Simulation summary

With rev-vdW-DF2, we obtain for the reaction H2O* + O* → 2 OH* on Hf/N-terminated HfN(100) a O-H distance in the transition state (breaking bond) of 0.98 Å, a H-O distance in the transition state (forming bond) of 3.53 Å, a magnitude of the transition state's imaginary frequency (rigid slab) of 85 cm-1, a net Bader charge on the adsorbate in the transition state of -1.20 e and a zero-point correction to the forward barrier of 0.00 eV.
With hybrid DFT (HSE06), we obtain for Au replacing Ti in tetragonal strontium titanium trioxide (space group I4/mcm) (charge 0, spin 1/2, about C1 symmetry, nucleus: O with 1 Ti at 1.95 Å, 1 Au at 1.99 Å and 3 Sr at 2.63 to 2.81 Å, 1.99 Å from the atom with the most spin) (remark: this charge is never the stable one; some of the distortion may be the host's own) a net p spin on the atom (in its PAW sphere) of 0.021 electrons.
With harmonic transition-state theory on RPBE//rev-vdW-DF2, we obtain for the dissociation of adsorbed MoO(OH)Br2 into adsorbed MoO2Br2 and H on Mo/Si-terminated tetragonal MoSi2(110) a log10 of the forward rate constant in s⁻¹ (200 °C) of 6.0, a log10 of the forward rate constant in s⁻¹ (300 °C) of 7.2, a log10 of the forward rate constant in s⁻¹ (400 °C) of 8.1 and a log10 of the backward rate constant in s⁻¹ (300 °C, per site at unit coverages) of 6.6.
With transition-state theory on RPBE with r2SCAN+rVV10's prefactor, we obtain for a single Mo adatom on Au(111) under 3% of biaxial compression (remark: not checked against measurements; the adatom is metastable, as it's lower once it enters or rearranges the surface; only a scale, as the barrier is under 3 kT) a rate per path of hopping in the easiest direction (25 °C) of 7.2e+11 s⁻¹, a rate per path of hopping in the easiest direction (100 °C) of 8.7e+11 s⁻¹, a rate per path of hopping in the easiest direction (250 °C) of 1.1e+12 s⁻¹ and a rate per path of hopping in the easiest direction (400 °C) of 1.2e+12 s⁻¹.
Calculations on an O atom (bonded to 2 Ga; 3.95 Å from the defect) at an O vacancy (charge +2; the missing O was bonded to 3 Ga and 1 Zn; nearest metals Zn at 2.3 Å, Ga at 2.4 Å, Ga at 2.5 Å, Ga at 2.6 Å and Ga at 3.2 Å) in a-GaZnO (Ga:Zn = 5:1) with HSE06 on r2SCAN geometries (remark: such values missed their lab check; a learned potential made the glass; includes a lasting rearrangement of the glass; the sign means little, as η is near 1) yield a quadrupole coupling C_Q of ¹⁷O of 5.35 MHz.
With r2SCAN molecular dynamics, we obtain for one impact of a neutral 25 eV Ne atom on Si(100)-(2×1), with one F on each dimer atom (incident along the normal, aimed at a point 0.1 Å from the highest Si atom, on a line that passes 0.59 Å from F 1.5 Å above the top and 0.10 Å from Si at the top, slab at 0 K, depths below the host's highest atom, negative above it) (remark: one trajectory, not a mean) a distance from the projectile to its nearest atom (at 0.8 fs) of 2.79 Å, a distance from the projectile to its nearest atom (at 5.1 fs) of 2.16 Å, a distance from the projectile to its nearest atom (at 9.3 fs) of 1.57 Å, a distance from the projectile to its nearest atom (at 13.4 fs) of 1.31 Å, a distance from the projectile to its nearest atom (at 15.9 fs) of 1.49 Å and a distance from the projectile to its nearest atom (at 23.6 fs) of 2.27 Å.
With ωB97X-D3(BJ), we obtain for the transition state of the gas-phase protolysis Ti(CH3)2Cp2 + HI → Ti(CH3)2CpI + CpH (step 1 of the 2-step singlet mechanism) a Ti-C distance (bond that the reaction breaks) of 2.48 Å, a Ti-C Mayer bond order (bond that the reaction breaks) of 1.36, a H-I distance (bond that the reaction breaks) of 2.13 Å, a H-I Mayer bond order (bond that the reaction breaks) of 0.45, a Ti-I distance (bond that the reaction forms) of 4.22 Å and a Ti-I Mayer bond order (bond that the reaction forms) of 0.09.
Calculations on the Be-S pair (Be_{Al}–S_{N}) in wurtzite aluminium nitride (charge +1, spin 1/2, about Cs symmetry, nucleus: S with 1 Be at 2.04 Å and 3 Al at 2.21 to 2.30 Å, part of the defect, 3.11 Å from the atom with the most spin) with DD-PBE0 on HSE06 geometries (remark: the isotropic part lacks core polarization) yield an isotropic ³³S hyperfine coupling a of 7.82 MHz and an axial ³³S hyperfine coupling b (A∥ = a + 2b) of 4.23 MHz.
Calculations on the etch step (*Ge)GeF3 + F2(g) → *GeF + GeF4(g) (F2 breaking the last Ge-Ge back bond; once the site has reacted with 2 F2) on F/Ge(100)-(2×1) with F-Ge-Ge-F dimers (simulation box with 1.28 nm² in-plane area) with r2SCAN+rVV10 (remark: its k-points omit Γ, so the gap may be too wide) yield a highest occupied level of the slab (before the step, relative to vacuum) of -7.50 eV and a lowest unoccupied level of the slab (before the step, relative to vacuum) of -6.06 eV.
With DFT-PBEsol, we obtain for wurtzite-structure AlN containing 16.7 at.% zinc and 16.7 at.% hafnium relative to total cations (uniform switching path through layered-hexagonal, (0001) film, ε_biax = +2%, one quasirandom Al32Zn8Hf8N48 cell) (remark: not checked against measurements) a switching barrier of 170.4 meV per formula unit, an energy of the reversed state relative to the start, with the dopants left in place of -7.3 meV per formula unit and a spontaneous polarization (half the charge switched along c) of 107.3 μC/cm².
With PBEsol on r2SCAN+rVV10 geometries, we obtain for perovskite-type BaZrO3 in which 1 Ba are replaced by La and 1 Ba by K, per 8 formula units (most stable configuration found, fully relaxed, P-4m2 symmetry, pseudocubic a ≤ b ≤ c) (remark: this method missed its lab check) an optical permittivity along a of 4.92, an optical permittivity along b of 4.92 and an optical permittivity along c of 4.95.
Calculations on Mo substituting for Al at the Σ3 (112)[1-10] symmetric tilt grain boundary in L12 Al3Sc (one solute atom per 1.64 nm²) with DFT (r2SCAN) (remark: not checked against measurements; the solute relaxes over 1 Å off that site) yield a segregation energy from a substitutional site in bulk Al3Sc (negative if bound) (most stable site) of -0.82 eV.
With PW6B95-D3(BJ)//ωB97X-D3(BJ), we obtain for the gas-phase protolysis NiCp2 + CH3C(O)OH → Ni(CH3C(O)O)Cp + CpH (remark: the same calculation in ωB97M-V missed its lab check on transition metals' reaction enthalpies) a reaction enthalpy at 298 K of 34.9 kJ/mol.
With ωB97M-V//r2SCAN+rVV10, we obtain for the reaction Zr* + N2H4(g) → Zr(N2H4)* at a top Zr atom (originally bonded to 6 F) on β-ZrF4 (100) surface (periodic surface cell, 1.54 nm² in area) (remark: not checked against measurements; a state may be metastable) a reaction energy of the ligand's uptake of -1.94 eV.
With hybrid DFT (HSE06), we obtain for Ca replacing Zr in monoclinic zirconium(IV) oxide (charge -1, spin 1/2, about C1 symmetry, nucleus: O with 3 Zr at 2.05 to 2.22 Å, 2.68 Å from the atom with the most spin) (remark: this charge is never the stable one) a net p spin on the atom (in its PAW sphere) of 0.051 electrons.
Calculations on outward diffusion of N at the Ni/Si-terminated NiSi(010) surface (axes b < a < c, the most weakly bound atom of an adsorbed layer of 5.2 N atoms/nm² (3 per cell), with the others left on the surface, from its most stable site up to 2.15 Å deep to that on the surface) with BEEF-vdW + harmonic transition-state theory on rescaled rev-vdW-DF2 geometries and vibrations (remark: not checked against measurements) yield a log10 of the rate constant in s⁻¹ (200 °C) of 11.5, a log10 of the rate constant in s⁻¹ (300 °C) of 11.8 and a log10 of the rate constant in s⁻¹ (400 °C) of 12.0.